Computed values

bare a-Al$_{2}$O$_{3}$, reaction HfCl4 → HfCl3* + Cl* at a full inhibitor layer of aniline (bound by aniline → C6H6N* + H*; 2.7 per nm²), less one molecule per cell,, 10 Pa gas pressure, 1.11 nm² cell; transition-state theory on r²SCAN+rVV10 (remark: not checked against measurements; one patch of a glass that a learned potential made; the product can fall back, so it assumes a further step that takes 1 s; with estimated vibrations); log10 of net reaction events per site per second at 150 °C, disregarding competing reactions -0.3; log10 of net reaction events per site per second at 250 °C, disregarding competing reactions -0.1; log10 of net reaction events per site per second at 350 °C, disregarding competing reactions -0.3
hydroxylated monoclinic HfO2(-111), with 2.3 terminal OH and 2.3 bridging OH per nm², reaction MoOCl4 → MoOCl3* + Cl*, 1.31 nm² cell; ωB97M-V//r²SCAN+rVV10 (remark: r2SCAN+rVV10 missed its lab check on barriers; a higher saddle may lie on the way; a lower path may exist; includes a surface proton's move; other bonds change too; the adsorbed molecule has a nearly broken bond); E$_{TS}$ − E$_{IS}$, with the adsorbed state as initial state (IS) 0.60 eV
clean TiN(100) surface, tricarbonyl(trimethylenemethane)ruthenium adsorbed on a full inhibitor layer of benzaldehyde (bound by benzaldehyde → benzaldehyde*; 2.2 per nm²), less one molecule per cell,, in-plane cell area 1.78 nm²; transition-state theory on r²SCAN+rVV10 (remark: not checked against measurements; with estimated vibrations); activation energy of non-dissociative desorption at 250 °C (Arrhenius) 1.05 eV; log10(A$_{des}$ / s⁻¹) for molecular desorption at 250 °C 19.3; log10 of the rate coefficient for molecular desorption in s⁻¹ at 150 °C 6.8; log10 of the rate coefficient for molecular desorption in s⁻¹ at 250 °C 9.2; log10 of the rate coefficient for molecular desorption in s⁻¹ at 350 °C 10.9
clean Ru(0001) surface, reaction CH3O3S* + H2O → MeSO3H + OH* at a full inhibitor layer of methanesulfonic acid (bound by MeSO3H → CH3SO3* + ½ H2; 5.7 per nm²), 10 Pa gas pressure, 1.57 nm² cell; transition-state theory on rev-vdW-DF2//r²SCAN+rVV10 (remark: r2SCAN+rVV10 missed its lab check on layers' densities and losses; the reference surface relaxed to a lower form; the top comes before the co-reactant splits); Arrhenius activation energy of the reaction from the adsorbed state at 250 °C 2.69 eV; log k (base 10, k in s⁻¹) for the surface reaction from the adsorbed state at 250 °C -15.1; log10(k$_{rev}$/s⁻¹) at 250 °C -9.5; log10 of the fraction of impinging molecules that react at 250 °C -26.3
clean W(110) surface, reaction C7H18NO2Si* → C3H8N* + C4H10O2Si* at a full inhibitor layer of (3-aminopropyl)triethoxysilane (bound by APTES → SiC7H18NO2* + C2H5O*; 1.3 per nm²), in-plane cell area 1.48 nm²; r²SCAN+rVV10 (remark: this method missed its lab check on layers' densities and losses; the products may lie far above their lowest places); reaction energy to the adsorbed products 0.09 eV
non-crystalline SiO$_{2}$ with 4.1 surface OH groups per square nanometer, reaction C7H5O2* + H* → PhCOOH at a full inhibitor layer of benzoic acid (bound by PhCOOH + OH* → C7H5O2* + H2O; 3.4 per nm²), in-plane cell area 1.45 nm²; ωB97M-V//r²SCAN+rVV10 (remark: r2SCAN+rVV10 missed its lab check on layers' densities and losses; an unconfirmed saddle; one patch of a glass that a learned potential made; the slab has a lower form); energy barrier 0.82 eV; maximum activation energy from any minimum along the reaction path 0.91 eV
amorphous Si3N4 with 4.3 NH2 and 4.3 NH per nm², carrying the product of CoCp(CO)2 → Co(C5H5)(CO)* + CO, H2 adsorbed, in-plane cell area 1.16 nm²; rev-vdW-DF2//r²SCAN+rVV10 (remark: not checked against measurements; one patch of a glass that a learned potential made; the precursor's own reaction is doubtful; the slab has a lower form); molecular E$_{ads}$, negative for exothermic adsorption -0.10 eV
clean (001) surface of C54-type TiSi$_{2}$, reaction Hf(NMe2)4 → C8H23HfN4* + H* (by C-H scission; Hf(NMe2)4 = tetrakis(dimethylamido)hafnium) at a full inhibitor layer of butanethiol (bound by BuSH → C4H9S* + H*; 5.1 per nm²), 10 Pa gas pressure, 1.57 nm² cell; transition-state theory on r²SCAN+rVV10 (remark: not checked against measurements; a higher saddle may lie on the way; a product has no bond to the surface, and might desorb; an unconfirmed saddle; the slab has a lower form; with estimated vibrations); log10(k$_{rev}$/s⁻¹) at 250 °C 0.2
clean Mo(110) surface, reaction Al(iBu)3 → C12H26Al* + H* (by C-H scission; Al(iBu)3 = triisobutylaluminium) at a full inhibitor layer of butanethiol (bound by BuSH → C4H9S* + ½ H2; 5.9 per nm²), less one molecule per cell,, in-plane cell area 1.54 nm²; r²SCAN+rVV10 (remark: not checked against measurements; an unconfirmed saddle); apparent activation energy relative to the separated reactants 0.73 eV; E$_{TS}$ − E$_{IS}$, with the adsorbed state as initial state (IS) 1.38 eV; shift of the transition-state energy by the inhibitor, inhibited less uninhibited surface, each at its best site 3.29 eV
disordered RuO$_{2}$ on Ru(0001) with an OH density of 3.8 nm⁻² (ruthenium native-oxide model), reaction Ti(NMe2)4 → Ti(NMe2)3* + NMe2* (Ti(NMe2)4 = tetrakis(dimethylamido)titanium), 10 Pa gas pressure, 1.57 nm² cell; transition-state theory on optB88-vdW//r²SCAN+rVV10 (remark: r2SCAN+rVV10 missed its lab check on sticking probabilities; includes a change of the surface's moments; includes a rearrangement of the surface; its electronic state is in doubt; one patch of a glass that a learned potential made; other bonds change too; with estimated vibrations); log k (base 10, k in s⁻¹) for the surface reaction from the adsorbed state at 250 °C -1.9
clean Cu(110) surface, reaction [C6H5N]H* + Hf(NMe2)4 → [C6H5N]Hf(NMe2)3* + HNMe2 (Hf(NMe2)4 = tetrakis(dimethylamido)hafnium) at a full inhibitor layer of aniline (bound by aniline → C6H6N* + ½ H2; 3.7 per nm²), 10 Pa gas pressure, 1.08 nm² cell; transition-state theory on optB88-vdW//r²SCAN+rVV10 (remark: not checked against measurements; a lower path may exist; an unconfirmed saddle; with estimated vibrations); log k (base 10, k in s⁻¹) for the surface reaction from the adsorbed state at 250 °C -8.5
bare cubic TaN(100), distorted, reaction MoO2Cl2 → MoO2Cl* + Cl* at a full inhibitor layer of bis(dimethylamino)dimethylsilane (bound by SiMe2(NMe2)2 → SiC4H12N* + C2H6N*; 1.3 per nm²), in-plane cell area 1.54 nm²; r²SCAN+rVV10 (remark: not checked against measurements; from a constrained structure, not a true saddle; its electronic state is in doubt; the ideal slab's distortion is peculiar to this cell); apparent activation energy relative to the separated reactants -6.02 eV; shift of the transition-state energy by the inhibitor, inhibited less uninhibited surface, each at its best site -0.09 eV
Si$_{0.5}$Ge$_{0.5}$(100)-(2×1) with the dangling bond of each dimer atom saturated by one H, reaction Si3H8 → SiH(SiH3)2* + H* (opening one of the surface's Si-Ge bonds), in-plane cell area 1.22 nm²; optB88-vdW//r²SCAN+rVV10 (remark: r2SCAN+rVV10 missed its lab check on barriers; one random arrangement of the alloy); E$_{TS}$ − E$_{IS}$, with the adsorbed state as initial state (IS) 1.88 eV; apparent activation energy relative to the separated reactants 1.29 eV
amorphous MoO3 with 4.1 OH per nm² (a model of molybdenum's native oxide), bis(ethylcyclopentadienyl)ruthenium adsorbed on a full inhibitor layer of ethanol (bound by EtOH + OH* → C2H5O* + H2O; 3.4 per nm²), less one molecule per cell,, 1.46 nm² cell; rev-vdW-DF2//r²SCAN+rVV10 (remark: not checked against measurements; one patch of a glass that a learned potential made; the adsorbed precursor is ionized, so this holds only at about one per cell); molecular E$_{ads}$, negative for exothermic adsorption -0.76 eV
hydroxylated wurtzite ZnO(0001) (5.6 bridging OH/nm²), reaction [C4H9S]* + Ru(EtCp)2 → EtCp* + [C4H9S]Ru(EtCp) (Ru(EtCp)2 = bis(ethylcyclopentadienyl)ruthenium) at a full inhibitor layer of butanethiol (bound by BuSH + OH* → C4H9S* + H2O; 5.5 per nm²), 10 Pa gas pressure, 1.44 nm² cell; transition-state theory on rev-vdW-DF2//r²SCAN+rVV10 (remark: not checked against measurements; from a constrained structure, not a true saddle; the polar slab has an unscreened field; with estimated vibrations); Arrhenius activation energy of the reaction from the adsorbed state at 250 °C 8.88 eV; log k (base 10, k in s⁻¹) for the surface reaction from the adsorbed state at 250 °C -71.9; log10 of the fraction of impinging molecules that react at 250 °C -87.2
OH-terminated hexagonal La$_{2}$O$_{3}$(0001) at a coverage of 10.0 OH nm⁻², reaction HfCl4 → HfCl3* + Cl* at a full inhibitor layer of butanethiol (bound by BuSH + OH* → C4H9S* + H2O; 5.8 per nm²), less one molecule per cell,, 10 Pa gas pressure, 1.20 nm² cell; transition-state theory on ωB97M-V//r²SCAN+rVV10 (remark: not checked against measurements; from a constrained structure, not a true saddle; other bonds change too; the inhibitors move aside, over an unknown barrier; the slab has a lower form; the surface has many forms, and lower ones may exist; the top may be a constrained point on the way into the layer; with estimated vibrations); log k (base 10, k in s⁻¹) for the surface reaction from the adsorbed state at 250 °C 7.8
wurtzite CoO(0001) with 5.7 bridging OH per nm² (a model of cobalt's native oxide), reaction O-H* + HfCl4 → O-HfCl3* + HCl at a full inhibitor layer of (dimethylamino)trimethylsilane (bound by SiMe3(NMe2) + H* → SiC3H9* + C2H7N; 2.8 per nm²), less one molecule per cell,, 1.40 nm² cell, gas at 10 Pa; transition-state theory on optB88-vdW//r²SCAN+rVV10 (remark: not checked against measurements; from a constrained structure, not a true saddle; the products lie above the transition state; this method nearly closes the oxide's gap; with estimated vibrations); log10 of net reaction events per site per second at 150 °C, disregarding competing reactions -0.3; log10 of net reaction events per site per second at 250 °C, disregarding competing reactions 2.7; log10 of net reaction events per site per second at 350 °C, disregarding competing reactions 4.0
clean Ir(111) surface, HfCl4 adsorbed on a full inhibitor layer of butanethiol (bound by BuSH → C4H9S* + ½ H2; 5.7 per nm²), less one molecule per cell,, in-plane cell area 1.59 nm²; transition-state theory on r²SCAN+rVV10 (remark: not checked against measurements; with estimated vibrations); activation energy of non-dissociative desorption at 250 °C (Arrhenius) 1.00 eV; log10(A$_{des}$ / s⁻¹) for molecular desorption at 250 °C 17.3; log10 of the rate coefficient for molecular desorption in s⁻¹ at 150 °C 5.4; log10 of the rate coefficient for molecular desorption in s⁻¹ at 250 °C 7.7; log10 of the rate coefficient for molecular desorption in s⁻¹ at 350 °C 9.2